| Compound | System | Theory | Remark | Result |
|---|---|---|---|---|
| bare Co(0001) | ordered monolayer of the alkyne C12H5F17 (R-C≡CH → RCC* + ½ H2, R = 1H,1H,2H,2H-perfluorodecyl) | rev-vdW-DF2 | this kind of calculation missed its lab check | surface density that minimises the energy per adsorbed molecule (2.72, 3.17 and 3.81 compared) 2.72 molecules/nm² |
| H–Si(111) (one H on each surface Si) | ordered monolayer of the alkene C8H7F9 (Si-H* + R-CH=CH2 → Si-CH2CH2R*, R = 1H,1H,2H,2H-perfluorohexyl) | rev-vdW-DF2 | this kind of calculation missed its lab check | surface density that minimises the energy per adsorbed molecule (2.23, 2.61 and 3.13 compared) 2.23 molecules/nm² |
| clean Ir(111) | ordered monolayer of the sulfonic acid C6H6O3S (R-SO3H → RSO3* + ½ H2, R = phenyl) | optB88-vdW on rev-vdW-DF2 geometries | this kind of calculation missed its lab check | surface density that minimises the energy per adsorbed molecule (3.93, 4.49 and 5.24 compared) 5.24 molecules/nm² |
| unpassivated (010) face of β-Ga<sub>2</sub>O<sub>3</sub> | ordered monolayer of the phosphonic acid C6H7O3P (R-PO(OH)2 → RPO3H* + H*, R = phenyl, H* on a surface anion) | r2SCAN+rVV10 on rev-vdW-DF2 geometries | this kind of calculation missed its lab check; at one density or more, protons moved, so the layer isn't quite the equation's product; at one density or more, includes a rearrangement of the surface | surface density that minimises the energy per adsorbed molecule (1.46, 2.91 and 4.37 compared) 1.46 molecules/nm² |
| bare WC(0001), ending in W | ordered monolayer of the amine C12H27N (R-NH2 → RNH2*, R = dodecyl) | r2SCAN+rVV10 on rev-vdW-DF2 geometries | this kind of calculation missed its lab check | surface density that minimises the energy per adsorbed molecule (3.9, 4.55 and 5.47 compared) 3.90 molecules/nm² |
| bare (110)-oriented NiAl surface | ordered monolayer of the phosphonic acid C11H25O4P (R-PO(OH)2 → RPO3H* + ½ H2, R = 11-hydroxyundecyl) | BEEF-vdW on rev-vdW-DF2 geometries | this kind of calculation missed its lab check | most favorable packing density by energy per molecule (3.46 or 4.33) 4.33 molecules/nm² |
| clean Pt(111) | ordered monolayer of the alcohol C10H5F17O (R-OH → RO* + ½ H2, R = 1H,1H,2H,2H-perfluorodecyl) | rev-vdW-DF2 | this kind of calculation missed its lab check | surface density that minimises the energy per adsorbed molecule (2.5, 3 and 3.75 compared) 2.50 molecules/nm² |
| bare Ni(111) | ordered monolayer of the thiol C11H24S (R-SH → RS* + ½ H2, R = undecyl) | optB88-vdW on rev-vdW-DF2 geometries | this kind of calculation missed its lab check | surface density that minimises the energy per adsorbed molecule (3.85, 4.81 and 5.5 compared) 5.50 molecules/nm² |